Simulation summary

Formula & Space group & System & Theory & Remark & Result \\
\hline
sodium calcium aluminum antimonide (Na$_3$Ca$_3$AlSb$_4$) & #186 & absolute temperature 300 K & r2SCAN+rVV10 & - & frequency below which heat is carried in 100 nm grains (50%) 32 cm-1; frequency below which heat is carried in 100 nm grains (90%) 104 cm-1 \\
titanium iridium oxide (Ti$_3$IrO) & #140 & - & r2SCAN & In frozen waves, with the same functional and other k-points, the mode nearest to the one at 3 cm⁻¹ lies at 26i, so that frequency is doubtful & percent change of axes for 1 percent of volume (a) 0.34; percent change of axes for 1 percent of volume (c) 0.32 \\